PBEsol gives Ag₃Rh₃Ir₆Al₄ intermetallic [Cm, #8] a wavenumber of the lowest-lying optical phonon at the Brillouin zone centre (negative if imaginary) of 68.68 cm⁻¹.
EAM (force field) gives PtPd₅ intermetallic [C2/m, #12] a wavenumber of the lowest-lying optical phonon at the Brillouin zone centre (negative if imaginary) of 86.43 cm⁻¹.
MACE-MPA-0 (machine-learned potential) gives magnesium indium manganese chloride (MgInMnCl₆) [P312, #149] a wavenumber of the lowest-lying optical phonon at the Brillouin zone centre (negative if imaginary) of 65.42 cm⁻¹.
PBEsol predicts that titanium nickel antimonide (TiNi₆Sb) [P4/mmm, #123] has a wavenumber of the lowest-lying optical phonon at the Brillouin zone centre (negative if imaginary) of 124.4 cm⁻¹.
PBEsol predicts that Rh3Mg2In [P4/mmm] has a wavenumber of the lowest-lying optical phonon at the Brillouin zone centre (negative if imaginary) of 102.4 cm⁻¹.
PET-OMAD-S (machine-learned potential) predicts that YAu₂Zn₅ intermetallic [Immm, #71] has a wavenumber of the lowest-lying optical phonon at the Brillouin zone centre (negative if imaginary) of 50.54 cm⁻¹.
SevenNet-0 (machine-learned potential) predicts that InAlCs₂C₄O₁₂ [P-1, #2] has a wavenumber of the lowest-lying optical phonon at the Brillouin zone centre (negative if imaginary) of 41.71 cm⁻¹.
PBEsol predicts that Sn₄PbS₂Te₃ [I4/mmm, #139] has a wavenumber of the lowest-lying optical phonon at the Brillouin zone centre (negative if imaginary) of -94.89 cm⁻¹.
PET-OMat-S (machine-learned potential) predicts that Pd₂Co₃Pt₂Ni intermetallic [I-4m2, #119] has a wavenumber of the lowest-lying optical phonon at the Brillouin zone centre (negative if imaginary) of 88.68 cm⁻¹.
PBEsol predicts that Ta₅Mn₄Rh intermetallic [P4/mmm, #123] has a wavenumber of the lowest-lying optical phonon at the Brillouin zone centre (negative if imaginary) of 44.00 cm⁻¹.
PBEsol gives mercury zinc sulfide (HgZn₃S₄) [P3m1, #156] (-1% biaxial strain in the (0001) plane) a wavenumber of the lowest-lying optical phonon at the Brillouin zone centre (negative if imaginary) of 29.19 cm⁻¹.
PBEsol predicts that barium arsenide (BaAs) [P-6m2, #187] has a wavenumber of the lowest-lying optical phonon at the Brillouin zone centre (negative if imaginary) of 82.41 cm⁻¹.
PET-OMat-S (machine-learned potential) gives Co₄LiIn₃ intermetallic [P4/mmm, #123] a wavenumber of the lowest-lying optical phonon at the Brillouin zone centre (negative if imaginary) of 66.65 cm⁻¹.
PET-MAD-S 1.6 (machine-learned potential) gives RbZn2Br5 [C2] a wavenumber of the lowest-lying optical phonon at the Brillouin zone centre (negative if imaginary) of 18.85 cm⁻¹.
MACE-MPA-0 (machine-learned potential) predicts that Al₅P₂Bi₃ [Imm2, #44] has a wavenumber of the lowest-lying optical phonon at the Brillouin zone centre (negative if imaginary) of 42.35 cm⁻¹.
rVV10 gives carbon ditelluride [Pbcn, #60] (at 1 GPa) a wavenumber of the lowest-lying optical phonon at the Brillouin zone centre (negative if imaginary) of 13.44 cm⁻¹.
vdW-DF-cx gives sodium aluminum silicide (NaAlSi) [P4/nmm, #129] a wavenumber of the lowest-lying optical phonon at the Brillouin zone centre (negative if imaginary) of 117.3 cm⁻¹.
MACE-MPA-0 (machine-learned potential) predicts that ScNd₂NO₃ [I4mm, #107] has a wavenumber of the lowest-lying optical phonon at the Brillouin zone centre (negative if imaginary) of -96.83 cm⁻¹.
r²SCAN predicts that Li2MgSiS2Te2 [C2] has a wavenumber of the lowest-lying optical phonon at the Brillouin zone centre (negative if imaginary) of 68.77 cm⁻¹.
PET-OMat-S (machine-learned potential) gives ZnNa₂SiTe₄ [I-4, #82] a wavenumber of the lowest-lying optical phonon at the Brillouin zone centre (negative if imaginary) of 45.26 cm⁻¹.
PET-MAD-S 1.6 (machine-learned potential) gives ZnCd₂S₂Se [P3m1, #156] (at 4.5 GPa) a wavenumber of the lowest-lying optical phonon at the Brillouin zone centre (negative if imaginary) of 24.23 cm⁻¹.
PET-OMat-S (machine-learned potential) predicts that samarium aluminum hydride (SmAlH₆) [R-3m, #166] has a wavenumber of the lowest-lying optical phonon at the Brillouin zone centre (negative if imaginary) of -153.2 cm⁻¹.
PET-OMat-S (machine-learned potential) gives platinum palladium antimonide (PtPdSb₄) [P4/mmm, #123] a wavenumber of the lowest-lying optical phonon at the Brillouin zone centre (negative if imaginary) of 60.83 cm⁻¹.
PET-OMat-S (machine-learned potential) gives calcium samarium palladium arsenide (CaSmPd₂As₂) [P-3m1, #164] a wavenumber of the lowest-lying optical phonon at the Brillouin zone centre (negative if imaginary) of 57.12 cm⁻¹.
r²SCAN+D3(BJ) predicts that C16H12N2O8PtS4 [P-1] has a wavenumber of the lowest-lying optical phonon at the Brillouin zone centre (negative if imaginary) of 51.09 cm⁻¹.
PBEsol predicts that Pb2TiSnO6 [Fm-3m] has a wavenumber of the lowest-lying optical phonon at the Brillouin zone centre (negative if imaginary) of -139.0 cm⁻¹, a one-third of the trace of the high-frequency dielectric tensor of 7.190, a directionally averaged long-wavelength refractive index of 2.681 and a ne − no of 0.000.
SevenNet-0 (machine-learned potential) gives YPtNi3Pd [Imma] a wavenumber of the lowest-lying optical phonon at the Brillouin zone centre (negative if imaginary) of 12.50 cm⁻¹.
MACE-MPA-0 (machine-learned potential) predicts that LaTeO [Cmce, #64] has a wavenumber of the lowest-lying optical phonon at the Brillouin zone centre (negative if imaginary) of 52.08 cm⁻¹.
PET-OMat-S (machine-learned potential) predicts that NbPt2Ni [I4/mmm] has a wavenumber of the lowest-lying optical phonon at the Brillouin zone centre (negative if imaginary) of 110.1 cm⁻¹.
PBEsol gives GaAsS4 [I-4] a wavenumber of the lowest-lying optical phonon at the Brillouin zone centre (negative if imaginary) of 79.32 cm⁻¹, a one-third of the trace of the high-frequency dielectric tensor of 6.439 and a directionally averaged long-wavelength refractive index of 2.538.
PET-OMat-S (machine-learned potential) predicts that CsNa2BiSe4 [I-42m] has a wavenumber of the lowest-lying optical phonon at the Brillouin zone centre (negative if imaginary) of 35.14 cm⁻¹.
PET-MAD-S 1.6 (machine-learned potential) predicts that indium aluminum tungsten oxide (InAlWO₆) [P-31c, #163] has a wavenumber of the lowest-lying optical phonon at the Brillouin zone centre (negative if imaginary) of 101.2 cm⁻¹.